[PBEsol] CrMo2WC4 [#25], Pmm2-type order, 22% pairs of dissimilar atoms: N(E) within ~0.4 eV of E_F = 0.260 states/eV per atom, E − E(Pmm2 order, 44% unlike pairs) = 0.597 meV/atom
[optB88-vdW] Ni2PtPdSi4 [#1], P1-type order, 33% pairs of dissimilar atoms: N(E) within ~0.4 eV of E_F = 0.310 states/eV per atom